{"formula": "TiPdSi₂", "sg": "P4/mmm", "xc": "DFT (PBEsol)", "average volume per atom [Å^3/atom]": 14.0}